Computed values

gaseous WF3(NH2), name: amidotrifluorotungsten by ωB97X-D3(BJ) -> maximum bond angle θ(F-W-N) 180 degrees
gaseous WF5(NHtBu)⁺, doublet, cation of: (tert-butylamido)pentafluorotungsten by ωB97X-D3(BJ) (remark: the ion is at best metastable) -> maximum bond angle θ(F-W-N) 177 degrees